Computed values

formula  space group  system  experiment  theory  remark  result
ordered MoS₀.₂₅Se₁.₇₅  P3m1, #156  -  -  GFN1-xTB (tight binding)  doubtful: it relaxed to a cell whose proportions differ from the given one's by over 8%  V/N 20.0 A^3/atom
Al8P7As  R3m  -1.5% biaxial strain in the (0001) plane  -  PBE  -  V/N 20.7 A^3/atom
FeCoSi4  R-3m  -2.4% biaxial strain in the (0001) plane  -  PBEsol  -  V/N 12.5 A^3/atom
24R-silicon carbide  R3m, #160  at 8 GPa  SiC (6H, P63mc) at ambient pressure: hole mass 1 m_e  r²SCAN  -  directionally averaged hole effective mass (harmonic mean) 0.607 m₀
ordered Ga₀.₇₅Al₀.₂₅P₀.₅As₀.₅  P4̄m2, #115  -  -  GW (G₀W₀@PBEsol)  -  computed smallest valence-to-conduction band gap at the same k-point 1.802 eV
LiCr₂InF₈ (lithium chromium indium fluoride)  I422, #97  ferromagnetic  -  PBE0  -  net magnetic moment μ 0.67 Bohr magnetons per atom
Pt₂Fe₃ intermetallic  C2/m, #12  constrained to the Mn₂Fe₃ lattice  -  PBE  -  net magnetic moment μ 1.30 Bohr magnetons per atom
Sc3NbN4  Pm-3m  -  -  PBE  -  D(E) averaged from about 0.2 eV below to about 0.2 eV above E_F 0.211 states/eV per atom
AlB₇N₈  Cm, #8  -  -  PET-MAD-S 1.6+D3(BJ) (machine-learned potential)  -  V/N 9.5 A^3/atom
Nb₂WMo₂ intermetallic  R3̄m, #166  (0001) plane strained biaxially by -1%  -  r²SCAN  doubtful  E(ε) − E(0) 3.142 meV/atom
lithium gallium telluride (LiGaTe₂)  R3̄m, #166  -  -  PBEsol  -  V/N 23.9 A^3/atom
In₂Ga₃AlSb₆ (indium gallium aluminum antimonide)  P3m1, #156  -  -  SevenNet-l3i5 (machine-learned potential)  without LO-TO splitting  top zone-centre optical mode 253 cm⁻¹